First-principles data

formula	space group	method	lowest ω$_{opt}$(Γ) (< 0 if imaginary) [cm^-1]
Al$_{2}$AgTi	P4/mmm	PET-MAD-S 1.6 (machine-learned potential)	105.1